First-principles data

Crystal	System	Theory	Remark	Result
hydroxylated m-HfO₂(1̄11) with 2.3 terminal and 2.3 bridging OH groups per nm²	reaction O-H* + SiMe3(OMe) → O-SiMe3* + MeOH (first ligand exchange), in-plane supercell area 1.31 nm²	r2SCAN+rVV10	the saddle covers only part of the step	ZPE(TS) − ZPE(adsorbed state) -0.03 eV; ZPE(TS) − ZPE(separated reactants) -0.03 eV
otherwise clean Si(001)-(2×1) surface	reaction OH* → O* + H* (decomposition of an adsorbed fragment; the group's H moves to a surface Si atom that is two bonds from its site, and its O atom bonds to a surface Si atom that is bonded to its site) at the two atoms of one dimer (Si-OH and Si-H), in-plane supercell area 2.36 nm²	r2SCAN+rVV10	its electronic state is in doubt	zero-point correction to the activation barrier, from the start of the path -0.15 eV
clean Ge(001)-(2×1) surface	reaction C2H2(g) → C2H2* (addition to dangling bonds; one C atom bonds to each site) at the two atoms of one dimer (bare Ge and bare Ge), in-plane supercell area 2.56 nm²	r2SCAN+rVV10	-	ZPE(TS) − ZPE(adsorbed state) -0.02 eV; ZPE(TS) − ZPE(separated reactants) 0.01 eV; ZPE shift of the initial-state adsorption energy (before reaction) 0.02 eV; change in zero-point energy from the separated reactants to the product 0.12 eV
hydroxylated rutile SnO₂(110) with 4.7 terminal OH and 4.7 bridging OH per nm²	reaction O-GaMe2* + H2O → O-GaMe(OH)* + CH4 (co-reactant's ligand exchange; following O-H* + GaMe3 → O-GaMe2* + CH4; the grafted Ga is bonded to one O and one OH of the surface), in-plane supercell area 1.29 nm²	r2SCAN+rVV10	sensitive to the slab's thickness	ZPE(TS) − ZPE(adsorbed state) -0.14 eV; ZPE(TS) − ZPE(separated reactants) -0.05 eV; ZPE shift of the initial-state adsorption energy (before reaction) 0.09 eV; ΔE_ZPE of the overall reaction, from separated reactants to separated products -0.03 eV
pristine Ir(111) surface	reaction TiCl3* → TiCl2* + Cl* (further dissociation; following TiCl4 → TiCl3* + Cl*; the grafted Ti is bonded to three Ir of the surface), in-plane supercell area 1.02 nm²	r2SCAN+rVV10	-	zero-point energy correction to the activation energy -0.01 eV; ΔZPE of reaction -0.01 eV
bare Rh(111)	reaction H2 → H* + H* (dissociative adsorption), 0.99 nm² cell	r2SCAN+rVV10	r2SCAN+rVV10's magnetism here may be an artefact	ZPE(TS) − ZPE(adsorbed state) -0.05 eV; ZPE(TS) − ZPE(separated reactants) 0.02 eV; ZPE shift of the initial-state adsorption energy (before reaction) 0.07 eV; change in zero-point energy from the separated reactants to the product 0.05 eV
β-Si₃N₄(0001) with 6.0 surface NH₂ and 6.0 surface NH species per square nanometre	reaction N-H* + SiMe(NMe2)3 → N-SiMe(NMe2)2* + HNMe2 (first ligand exchange), in-plane supercell area 1.50 nm²	r2SCAN+rVV10	-	ZPE(TS) − ZPE(adsorbed state) 0.06 eV; ZPE(TS) − ZPE(separated reactants) 0.08 eV; ZPE shift of the initial-state adsorption energy (before reaction) 0.02 eV; ΔE_ZPE of the overall reaction, from separated reactants to separated products -0.01 eV
otherwise H-covered Si(110)	reaction CH3* + H* → CH4(g) (recombinative desorption) at two bonded surface atoms (Ge-CH3 and Ge-H), 1.25 nm² cell	r2SCAN+rVV10	-	zero-point correction to the activation barrier, from the start of the path -0.10 eV; zero-point vibrational energy (ZPVE) correction to the reaction energy for forming the separated products 0.01 eV
α-cristobalite SiO2(101) with 4.9 single silanols per nm²	etch step (*O)2GeF2 + H2O(g) → (*O)GeF2(OH) + *OH (H2O breaking the Ge-O back bond; once the site has reacted with 1 HF; Ge in place of the reacting Si atom), 1.63 nm² cell	r2SCAN+rVV10	-	zero-point vibrational energy (ZPVE) correction to the barrier height from the adsorbed state -0.11 eV; ΔZPE (separated reactants → TS) 0.02 eV; zero-point energy term in the adsorption energy of the pre-reaction complex 0.13 eV; ΔZPE_rxn (separated reactants → product) 0.11 eV
clean InP(110)	etch step *In + *PH2 + HCl(g) → *In-Cl + PH3(g) (HCl turning PH2 into PH3; once the site has reacted with 2 HCl), 1.47 nm² slab cell	r2SCAN+rVV10	the reference surface relaxed to a lower form	ΔE_ZPE for the barrier measured from the adsorbed state -0.03 eV; ΔZPE of the transition state relative to the separated reactants 0.00 eV; zero-point energy change upon adsorption prior to reaction 0.02 eV; zero-point contribution to the reaction energy with reactants and products both at infinite separation 0.02 eV
a-InGaZnO₄ with 6.9 OH/nm²	reaction O-H* + AlMe3 → O-AlMe2* + CH4 (first ligand exchange), in-plane supercell area 1.16 nm²	r2SCAN+rVV10	one patch of a glass that a learned potential made	ZPE(TS) − ZPE(adsorbed state) -0.11 eV; ZPE(TS) − ZPE(separated reactants) -0.03 eV; ZPE shift of the initial-state adsorption energy (before reaction) 0.08 eV; ΔE_ZPE of the overall reaction, from separated reactants to separated products 0.04 eV
clean AlN(0001̄) with a 2×2 Al-adatom reconstruction	reaction SiH4(g) → SiH3* + H* (dissociative adsorption; SiH3 goes to the Al adatom and H to the N rest atom) at an adatom and the nearest rest atom (bare Al and bare N), in-plane supercell area 1.00 nm²	r2SCAN+rVV10	-	ZPE(TS) − ZPE(adsorbed state) -0.10 eV; ZPE(TS) − ZPE(separated reactants) -0.04 eV; ZPE shift of the initial-state adsorption energy (before reaction) 0.07 eV; change in zero-point energy from the separated reactants to the product 0.11 eV
otherwise clean Si(001)-2×1, with one As atom in the nearest like top site that isn't bonded to the site	reaction H* + H* → H2(g) (recombinative desorption) at neighbouring atoms of two dimers in one row (Si-H and Si-H), 2.36 nm² cell	r2SCAN+rVV10	a bare dimer is flat rather than buckled in some state	zero-point energy correction to the activation energy -0.10 eV; zero-point vibrational energy (ZPVE) correction to the reaction energy for forming the separated products -0.16 eV
fluorinated β-Ga₂O₃(010) with 11.6 F/nm²	ligand transfer F* + HI → I* + HF, which hands I to a top Ga atom (originally bonded to 3 F and 2 O), 1.37 nm² slab cell	r2SCAN+rVV10	the saddle covers only a later part of the step; the saddle may be that of another motion; the surface is metastable, as it has a lower form	zero-point energy correction to the activation barrier, measured from the initial state of the path 0.04 eV; ΔZPE of the transition state relative to the separated reactants 0.11 eV
vicinal 4H-SiC(0001) surface with bilayer steps and H termination	reaction H* + H* → H2(g) (recombinative desorption) at an atom of a step's edge and the lower terrace's nearest (C-H and Si-H), in-plane supercell area 2.62 nm²	r2SCAN+rVV10	-	zero-point energy correction to the activation energy -0.21 eV; zero-point vibrational energy (ZPVE) correction to the reaction energy for forming the separated products -0.28 eV
Co(0001) with 7.1 Cl/nm² on the terrace	etch step *CoCl + *Cl → CoCl2(g) (the Co is an adatom, and takes Cl from the terrace), 0.84 nm² slab cell	r2SCAN+rVV10	-	ZPE correction to the activation energy -0.01 eV
(110)-oriented Mo surface carrying 50% of a monolayer of O in threefold hollows with 2×1 ordering	reaction WF6 → WF5* + F* (dissociative adsorption), in-plane supercell area 1.12 nm²	r2SCAN+rVV10	a structure isn't fully relaxed	ZPE(TS) − ZPE(adsorbed state) -0.01 eV; ZPE(TS) − ZPE(separated reactants) 0.01 eV
H-covered Ge(001)-2×1, with one Sn atom as the first atom's partner in its dimer	reaction H* + H* → H2(g) (recombinative desorption) at neighbouring atoms of two dimers in one row (Ge-H and Ge-H), in-plane supercell area 2.56 nm²	r2SCAN+rVV10	-	zero-point energy correction to the activation energy -0.09 eV; zero-point vibrational energy (ZPVE) correction to the reaction energy for forming the separated products -0.14 eV
pristine Ru(0001) surface	reaction SiH2* → SiH* + H* (further dissociation; following SiH4 → SiH3* + H* and then SiH3* → SiH2* + H*; the grafted Si is bonded to three Ru of the surface), in-plane supercell area 1.01 nm²	r2SCAN+rVV10	a ligand had already left the adsorbed group, unlike in the equation; the saddle may be that of another motion; the starting fragment isn't quite the equation's	zero-point energy correction to the activation energy -0.05 eV